{"compound": "Mn5Fe", "space_group": "No. 65", "method": "AM05", "remark": "doubtful: it includes the strain energy of another functional's geometry", "formation enthalpy [eV atom⁻¹]": 0.71}
{"compound": "Cd3HgSSe3", "space_group": "P3m1", "method": "WC", "formation enthalpy [eV atom⁻¹]": -0.47}
{"compound": "FeAu", "space_group": "No. 166", "method": "RPA@PBEsol", "remark": "doubtful: it includes the strain energy of another functional's geometry", "formation enthalpy [eV atom⁻¹]": 0.13}
{"compound": "BAl3N2As2", "space_group": "Cmm2", "method": "DFT (PBEsol)", "formation enthalpy [eV atom⁻¹]": -0.41}
{"compound": "TiPtNiHg", "space_group": "I-4m2", "method": "SevenNet-0 (machine-learned potential)", "remark": "doubtful: it relaxed to a cell whose proportions differ from the given one's by over 8%", "formation enthalpy [eV atom⁻¹]": -0.37}
{"compound": "Cu3In", "space_group": "No. 225", "method": "RPA@r²SCAN", "formation enthalpy [eV atom⁻¹]": -0.02}
{"compound": "C4H14Cl2CoN2O6", "space_group": "No. 14", "method": "DFT (PBEsol)", "formation enthalpy [eV atom⁻¹]": -0.75}
{"compound": "Zr3Si4C7", "space_group": "No. 160", "method": "DFT (r2SCAN)", "formation enthalpy [eV atom⁻¹]": -0.15}